First-principles data

## orthorhombic platinum silicide (PtSi) (Pnma, #62), (001)-oriented surface, outer planes as cut: Si/Si/Pt/Pt at depths of 0.0/1.0/1.7/2.3 Å, axes: 5.7 × 3.6 × 6.0 Å
rev-vdW-DF2 results
remark: not checked against measurements
work function: 5.00 eV
observed: PtSi (Pnma): work function = 4.97 eV